First-principles data

Formula, System, Theory, Remark, Result
interstitial H near the β-Ga₂O₃(2̄01)/a-SiO₂ interface, "5.2 Å into the β-Ga2O3 from interface 1, bonded to 1 O at charge +1, bonded to 1 Ga at charge -1, Fermi level at the VBM of β-Ga2O3, against H2 molecules", r2SCAN, "one site in one model; the H stays a proton, with its electrons on the stack's own atoms; not checked against measurements", defect formation energy in charge state 0 1.68 eV
Al vacancy near the interface of SiO₂ on polar Al₀.₂₅Ga₀.₇₅N surfaces, "1.4 Å into the Al0.25Ga0.75N from interface 2, the N face, (000-1), of Al0.25Ga0.75N against SiO2, at a site bonded to 4 N, Fermi level at the VBM of Al0.25Ga0.75N, against fcc Al", HISS, one site in one model; includes a wider rearrangement of the stack; not converged with the cell's size; a hybrid's energy for a metal is a doubtful reference; not checked against measurements, defect formation energy in charge state +2 5.53 eV
SiH3SiH2 adsorbed on Co/Si-terminated CoSi(100) precovered with 0.6 iPr-dad per nm², "1.56 nm² cell, iPr-dad: 1,4-diisopropyl-1,4-diazabutadiene", rev-vdW-DF2, this method missed its lab check on clean surfaces, "E_f (vs. SiH₄(g), H₂(g)) -2.63 eV"
Pt(CH3)Cp adsorbed on Pt(111), -, RPBE//rev-vdW-DF2, "the same calculation in rev-vdW-DF2 missed its lab check; an adsorbate's ring lies on the surface, and has nearly left its metal", formation energy E_f with respect to solid platinum and gaseous CH₄ and H₂ 7.42 eV
a Si vacancy near the interface of SiO2 on Si(111), "0.7 Å into the Si from interface 2, at a site bonded to 1 O + 3 Si, Fermi level at the VBM of Si, against Si", r2SCAN, one site in one model; a lower electronic state wasn't relaxed; a nearby site is lower; a lower state of another sort isn't counted; the defect moves or rebonds away from this site; not checked against measurements, defect formation energy in charge state +2 4.59 eV
"C vacancy near the SiO₂/SiC (4H) interface on the polar faces, structure model 3", "1.2 Å into the 4H-SiC from interface 1, the Si face, (0001), of 4H-SiC against SiO2, at a site bonded to 4 Si, Fermi level at the VBM of 4H-SiC, against graphite", HISS, one site in one model; the defect moves or rebonds away from this site; not checked against measurements, defect formation energy in charge state +2 1.25 eV; defect formation energy in charge state +1 3.10 eV
SiH₃ on Si-terminated tetragonal WSi₂(112) with 12.9 preadsorbed O atoms per nm², surface cell area 1.24 nm², RPBE//rev-vdW-DF2, the same calculation in rev-vdW-DF2 missed its lab check on clean surfaces; the surface itself rearranges; may include a further rebuilding of the surface, "E_f (vs. SiH₄(g), H₂(g)) 0.40 eV"
Ru(cyclo[CH2CHCHCHCHCH]) adsorbed on Ru(10-15) precovered with 13.3 O per nm², 1.35 nm² cell, r²SCAN+rVV10//rev-vdW-DF2, the same calculation in rev-vdW-DF2 missed its lab check on clean surfaces; the search may have missed a lower arrangement of the layer, formation energy E_f with respect to solid ruthenium and gaseous CH₄ and H₂ 6.35 eV
F_i in a-In-Ga-Zn-O (In:Ga:Zn = 4:1:1), "site where it relaxes to a fluoride ion in the -1 charge state, d(F–In) = 2.08, 2.16, 2.27 Å, EF = EC, μ_F = ½E(F₂)", r2SCAN, a learned potential made the glass; not checked against measurements; one site in one model, formation energy in charge state -1 -2.77 eV
SiHI₂ on the Si-terminated (110) surface of Mo₃Si precovered with 17.7 Mo/nm², surface cell area 1.35 nm², rev-vdW-DF2, this method missed its lab check on clean surfaces; an adsorbed state may be short-lived, "formation energy relative to HI(g), SiH₄(g) and H₂(g) -4.59 eV"
interstitial Cl in amorphous In-Ga-Zn oxide (In:Ga:Zn = 1:4:1), "at a site where it rests at charge -1 as a chloride ion, with Cl bonded to Zn at 2.50 Å, In at 2.60 Å, Zn at 2.66 Å, Fermi level at the conduction band minimum, against ½Cl2", DD-PBE0, a learned potential made the glass; not checked against measurements; one site in one model, formation energy in charge state -1 -1.62 eV
Mo substituting for Si near the interface of amorphous SiO₂ on single-layer MoS₂, "3.1 Å into the amorphous SiO2 from interface 2, at a site bonded to 4 O, Fermi level at the VBM of monolayer MoS2, against bcc Mo and Si", HISS, one site in one model; a hybrid's energy for a metal is a doubtful reference; not checked against measurements, defect formation energy in charge state +1 3.52 eV
HCO on EtCp-precovered Ir(211) (1.6 EtCp/nm²), surface cell area 1.82 nm², r²SCAN+rVV10//rev-vdW-DF2, the same calculation in rev-vdW-DF2 missed its lab check on clean surfaces, "formation energy relative to CH₄(g), H₂O(g) and H₂(g) 0.71 eV"
"AlH(CH₃) on iodine-covered, Al-terminated θ-CuAl₂(001) (I coverage 6.8 nm⁻²)", surface cell area 1.46 nm², RPBE//rev-vdW-DF2, the same calculation in rev-vdW-DF2 missed its lab check on clean surfaces; the surface itself rearranges, formation energy relative to Al(s) and CH₄(g) 0.22 eV
near-interface V_Ga at HfO₂/GaN(0001), "1.6 Å into the GaN from interface 2, the N face, (000-1), of GaN against HfO2, at a site bonded to 4 N, Fermi level at the VBM of GaN, against α-Ga", HISS, one site in one model; includes a wider rearrangement of the stack; not converged with the cell's size; a hybrid's energy for a metal is a doubtful reference; not checked against measurements, defect formation energy in charge state +3 -1.65 eV; defect formation energy in charge state +2 -0.51 eV; defect formation energy in charge state +1 1.23 eV; defect formation energy in charge state 0 3.39 eV; defect formation energy in charge state -1 6.15 eV; defect formation energy in charge state -2 10.13 eV
SiH3SiH2SiH2 adsorbed on Si/Ti-terminated Ti5Si3(0001), -, rev-vdW-DF2, "this method missed its lab check; the program warned about an electronic state; an adsorbate has partly split; some starts fell apart, so it may be short-lived", "E_f (vs. SiH₄(g), H₂(g)) -3.10 eV"